MnFe₄Co₄Ni (P4mm) / DFT (r2SCAN) (remark: doubtful) / reflectance at 589 nm 61.75 % / refractive index at 589 nm 2.897 / extinction coefficient at 589 nm 3.887 / refractive index at 193 nm 0.947 / extinction coefficient at 193 nm 1.917
MoCl₃ (Pm-3m) / SCAN / reflectance at 589 nm 16.52 % / refractive index at 589 nm 0.462 / extinction coefficient at 589 nm 0.277 / refractive index at 193 nm 1.784 / extinction coefficient at 193 nm 1.546
PtNO2F6 (Cmmm), at 6 GPa / r2SCAN+D3(BJ) / reflectance at 589 nm 14.46 % / refractive index at 589 nm 2.121 / extinction coefficient at 589 nm 0.422 / refractive index at 193 nm 2.238 / extinction coefficient at 193 nm 0.745
Ti4Ru (R-3m) / SCAN / reflectance at 589 nm 55.92 % / refractive index at 589 nm 4.053 / extinction coefficient at 589 nm 3.354 / refractive index at 193 nm 0.934 / extinction coefficient at 193 nm 2.442
Al2Zr2TeSe (P4mm), +1% biaxial strain in the (110) plane / DFT (r2SCAN) / reflectance at 589 nm 57.76 % / refractive index at 589 nm 2.658 / extinction coefficient at 589 nm 3.434 / refractive index at 193 nm 1.530 / extinction coefficient at 193 nm 2.322
MgTaIr2 (Fm-3m) / DFT (LDA) / reflectance at 589 nm 45.56 % / refractive index at 589 nm 3.449 / extinction coefficient at 589 nm 2.356 / refractive index at 193 nm 1.438 / extinction coefficient at 193 nm 2.373
post-perovskite MgSiO₃, -1% biaxial strain parallel to (001) / DFT (r2SCAN) / reflectance at 589 nm 7.544 % / refractive index at 589 nm 1.757 / extinction coefficient at 589 nm 0.000 / refractive index at 193 nm 1.966 / extinction coefficient at 193 nm 0.038 [measured: unstrained MgSiO3 (phase not stated): refractive index 1.65 (at 589 nm)]
WNi₃ (P6₃/mmc) / r2SCAN+rVV10 / reflectance at 589 nm 64.64 % / refractive index at 589 nm 5.170 / extinction coefficient at 589 nm 4.517 / refractive index at 193 nm 1.117 / extinction coefficient at 193 nm 2.265
Ca₃NiMnO₆ (R-3c), -3.6% biaxial strain parallel to (11-20) / DFT (r2SCAN) (remark: not the ground state; doubtful: two programs disagree under PBEsol) / reflectance at 589 nm 17.64 % / refractive index at 589 nm 2.448
CuSiNS (R3m) / DFT (r2SCAN) / reflectance at 589 nm 36.78 % / refractive index at 589 nm 3.229 / extinction coefficient at 589 nm 1.595 / refractive index at 193 nm 1.644 / extinction coefficient at 193 nm 1.229
PtSbS (P2₁3) / DFT (r2SCAN) / reflectance at 589 nm 37.77 % / refractive index at 589 nm 3.340 / refractive index at 193 nm 1.880 / extinction coefficient at 193 nm 2.068
Zn₂AuGaSe₄ (Amm2) / DFT (r2SCAN) / reflectance at 589 nm 23.75 % / refractive index at 589 nm 2.774 / extinction coefficient at 589 nm 0.555 / refractive index at 193 nm 2.238 / extinction coefficient at 193 nm 2.030